* CsBaI3 [Pnma], -2.25% uniaxial strain along [001], other dimensions held: HSE06@PBE calculated Eg^dir 4.673 eV